Formula	Symmetry	Case	Method	Result	experimental value
ordered Sn0.125Si0.875	Pm, monoclinic	+1.5% (100) biaxial strain	PBE	unit-cell parameter a 6.501 Å; length of lattice vector b 4.007 Å; c-axis lattice parameter 6.956 Å; density 2.890 g cm⁻³; average nearest-neighbour interatomic distance 2.407 Å; shortest center-to-vertex distance in the Si coordination polyhedron 2.345 Å	-
ordered SnS1.5Se0.5	Imm2, orthorhombic	+2.4% strain applied along the [100] axis	r2SCAN	unit-cell parameter a 7.603 Å; length of lattice vector b 7.526 Å; c-axis lattice parameter 10.43 Å; density 4.592 g cm⁻³; average nearest-neighbour interatomic distance 2.592 Å; shortest center-to-vertex distance in the Sn coordination polyhedron 2.565 Å	-
alpha-quartz-type carbon dioxide	-	7.5 GPa	PBEsol	unit-cell parameter a 3.971 Å; c-axis lattice parameter 4.558 Å; density 3.523 g cm⁻³; average nearest-neighbour interatomic distance 1.385 Å; shortest center-to-vertex distance in the C coordination polyhedron 1.385 Å; largest C–ligand distance in the first coordination shell 1.392 Å	CO2 (solid, Pa-3) at ambient pressure: density 1.627 g/cm³ (143 K)
Mg2Ni4Ag6B	Fd-3m, cubic	-	PBE	unit-cell parameter a 11.65 Å	-
TiSiP2I2	Pm	-	r2SCAN+D3(BJ)	unit-cell parameter a 6.506 Å; length of lattice vector b 3.567 Å; c-axis lattice parameter 6.819 Å; density 4.112 g cm⁻³; average nearest-neighbour interatomic distance 2.452 Å; ∠(a, c) of the conventional cell 91.89 degrees	-
Tb3Al	Pm-3m, cubic	-	PBE	unit-cell parameter a 4.739 Å; density 7.860 g cm⁻³; average nearest-neighbour interatomic distance 3.351 Å; shortest center-to-vertex distance in the Al coordination polyhedron 3.351 Å; largest Al–ligand distance in the first coordination shell 3.351 Å	-
InNbP2I2	P2/m, monoclinic	4.5 GPa	PBE+D3(BJ)	unit-cell parameter a 5.832 Å; length of lattice vector b 3.648 Å; c-axis lattice parameter 6.743 Å; density 6.185 g cm⁻³; average nearest-neighbour interatomic distance 2.583 Å; shortest center-to-vertex distance in the Nb coordination polyhedron 2.426 Å	-
BiSbSe2Te	-	two-dimensional (2D) nanosheet	PBE	unit-cell parameter a 4.203 Å; average nearest-neighbour interatomic distance 2.922 Å; vertical height h between the lowest and highest atoms 7.244 Å; shortest center-to-vertex distance in the Bi coordination polyhedron 2.883 Å; largest Bi–ligand distance in the first coordination shell 3.259 Å	-